DFT results

## HfZrPd2Cu2Al2 (P-4m2), neutral Al-on-Cu antisite, 32-atom cell, from the pure elements
vdW-DF2 results
remark: doubtful: it includes the strain energy of another functional's geometry
ΔE_f: 0.23 eV

## Al2Mg2Se3Te2 (P-3m1, trigonal), neutral antisite magnesium on the aluminum sublattice, 63-atom supercell, elemental reference states
PET-OMat-S (machine-learned potential) results
remark: doubtful: it includes the strain energy of another functional's geometry
ΔE_f: -0.22 eV